HSE run on La2ZnO4 (P-1), As substituting for O (site 4 of 4), 1 in 16 finished: lattice constant a = 13.94 Å, lattice constant b = 3.902 Å, lattice constant c = 9.952 Å, mean distance from the doped site to its nearest neighbour = 2.363 Å, change in volume per atom = 2.435 %
HSE run on wurtzite-stannite Cu2HgS4Si, Au_Hg, 1 out of 4 (remark: doubtful: it includes the strain energy of another functional's geometry) finished: substitution energy = 1.3 eV
r²SCAN run on C2HfN3Ti4 (C2/m, no. 12) finished: lattice constant a = 9.709 Å, lattice constant b = 4.333 Å, lattice constant c = 6.857 Å, density = 7.073 g/cm³, mean distance to the nearest neighbour = 2.134 Å, β of the conventional cell = 134.8 °
GGA-PBEsol run on (10-10)-oriented GdInPd surface (P-62m, no. 189), t_film = 19.7 Å finished: work function = 3.3 eV